Calculated properties

## rhombohedral Ga₃Co₃Ge (R3m, rhombohedral)
DFT (r2SCAN) results
calculated density: 8.56 g/cm³
E_coh: 3.94 eV atom⁻¹
density of states at the Fermi energy: 0.377 per eV per atom

## rhombohedral InAu₃ (R-3m, rhombohedral)
DFT (r2SCAN) results
calculated density: 15.94 g/cm³
energy above the convex hull of competing phases: 7 meV atom⁻¹
E_coh: 3.30 eV atom⁻¹
density of states at the Fermi energy: 0.31 per eV per atom

## rhombohedral PbSrF₆ (R-3, rhombohedral)
DFT (r2SCAN) results
calculated density: 6.27 g/cm³
E_coh: 4.15 eV atom⁻¹

## double perovskite Co₄Gd₂Ba₂O₁₁
DFT (r2SCAN) results
calculated density: 7.31 g/cm³
energy above the convex hull of competing phases: 70 meV atom⁻¹
E_coh: 5.54 eV atom⁻¹
density of states at the Fermi energy: 0.22 per eV per atom

## orthorhombic FeNaO₃ (Fddd, orthorhombic)
r²SCAN+U results
calculated density: 3.81 g/cm³
energy above the convex hull of competing phases: 161 meV atom⁻¹

## tetragonal SrN₆ (I4/mmm, tetragonal)
DFT (r2SCAN) results
calculated density: 2.58 g/cm³
E_coh: 4.55 eV atom⁻¹
observed: SrN6 (Fddd): density = 2.73 g/cm³

## triclinic Ag₂Cs₂F₁₃ (P-1, triclinic)
DFT (r2SCAN) results
calculated density: 4.04 g/cm³
energy above the convex hull of competing phases: -16 meV atom⁻¹
E_coh: 2.49 eV atom⁻¹

## Ba2ScO3F (P4/nmm)
DFT (PBE) results
calculated density: 5.36 g/cm³
energy above the convex hull of competing phases: -44 meV atom⁻¹
E_coh: 5.89 eV atom⁻¹